KMgBS$_{3}$ (P2$_{1}$3)
functional: r2SCAN
calculated least direct gap: 3.57 eV

K$_{2}$SnF$_{6}$ (P31c)
functional: r2SCAN
density: 3.53 g/cm³
cohesive energy: 4.11 eV/atom

TlGeBr$_{3}$ (R-3)
functional: HSE06
calculated band gap: 4.0 eV

CsWO$_{3}$(IO$_{3}$) (Pna2$_{1}$)
functional: r2SCAN
density: 5.81 g/cm³
energy above competing phases: 4 meV/atom
cohesive energy: 4.59 eV/atom